crystal  case  functional  remark  result
gas-phase ligand-exchange reaction NbCl$_{5}$ + Al(C$_{2}$H$_{5}$)$_{3}$ → Nb(C$_{2}$H$_{5}$)Cl$_{4}$ + Al(C$_{2}$H$_{5}$)$_{2}$Cl  -  r2SCAN-D4//ωB97X-D3(BJ)  not checked against measurements  relative enthalpy ΔH of the singlet TS in step 2 of 2 at 298 K (separated reactants as zero) -64.2 kJ/mol
P42/nmc tetragonal ZrO$_{2}$, Er on 6.25% of cation sites, compensating O vacancies on 1.56% of O sites  clamped to the polar phase's (001) plane at -2% biaxial strain, in its own lowest orientation, one quasi-random Zr30Er2O63 cell  DFT (LDA)  not checked against measurements  min(a$_{pc}$, b$_{pc}$, c$_{pc}$) 4.930 Å; second-longest pseudocubic lattice parameter 5.079 Å; largest pseudocubic lattice parameter 5.115 Å
substitutional Ge_(1−x)Si_x (Fd-3m, x = 3.12%, [Si] = 1.4×10²¹ cm⁻³)  periodic array of neutral dopants, at the undoped r2SCAN lattice, no spin-orbit coupling, conduction band edge taken at L  LAK on r2SCAN geometries  the same calculation in HSE06 missed its lab check  calculated Δ(E$_{C}$ − E$_{V}$) on doping for the host-like band edges 0.028 eV
sinoite (disilicon dinitride oxide)  vacant O site (Va$_\text{O}$), charge -2, atom: Si with 3 N at 1.77 to 2.10 Å and 2 Si at 2.37 to 2.41 Å, 1.2 Å from the defect  DFT-r2SCAN  the vacancy's electrons may be shared out unevenly  Si Bader charge q (ground state) 1.71 e; change in Si Bader charge relative to the perfect crystal -1.42 e